According to DD-RSH-CAM, the Pd_i defect in rock-salt magnesia (remark: a lower state may be missing; this method missed its lab check on levels) has a zero-phonon line for hole capture in charge state 0 of 4.55 eV, a reorganisation energy λ for hole capture by a centre of charge 0 of 1.32 eV, a ⟨ħω⟩ (h⁺ capture, initial q = 0) of 69 meV, a lower bound to the Huang-Rhys S factor for hole capture at a centre in charge state 0 of 19.1, a classical nonradiative hole-trapping barrier (defect charge 0 before capture) of 1.98 eV and a luminescence peak if a centre of charge 0 captures a hole radiatively of 3.23 eV.
At the transition-state theory on CCSD(T)//PBE0-D3(BJ) level, the gas-phase reaction GaMe2(NHMe) → GaHMe2 + HN=CH2 (remark: not checked against measurements) shows a log10(k∞/s⁻¹) at 200 °C of -5.8, a log10(k∞/s⁻¹) at 300 °C of -2.5 and a log10(k∞/s⁻¹) at 400 °C of -0.2.
According to RPBE, the Σ51 (117)[1-10] symmetric tilt grain boundary in rock-salt HfN (remark: not checked against measurements; may depend on the cell's size) has a grain boundary energy of 1.560 J/m².
According to ωB97M(2)//PBE0-D3(BJ), the gas-phase reaction W(OMe)5 → WH(OMe)4 + HCHO (remark: not checked against measurements) has a ΔH(298 K) of reaction of 198.2 kJ/mol.
At the B3LYP-D4/C-PCM with no outer waters level, aqueous C2H4O3 (singlet, protonated at alcohol O and carboxyl O; ligand, in any protonation state: glycolate) shows a r(O–H) for the most positive H of 0.982 Å and a ZPE correction of 174.5 kJ/mol.
According to ωB97M-V//PBE0-D3(BJ), gaseous Ta(OH)4 has an electronic ground-state spin multiplicity of 2.
At the B2GP-PLYP-D3(BJ)//ωB97X-D3(BJ) level, gaseous Y(EtCp)3 (name: tris(ethylcyclopentadienyl)yttrium) (remark: not checked against measurements; more diffuse functions might bind the anion more) shows an EA (adiabatic) of 0.24 eV and an anion VDE of 0.20 eV.
At the RPBE//rev-vdW-DF2 level, the decomposition of chemisorbed or physisorbed AlCl2 to surface-bound AlCl and Cl on Al/Ir-terminated IrAl(110) (remark: this method puts whole depositions too far uphill) shows a ΔrE for separately adsorbed species of 0.18 eV.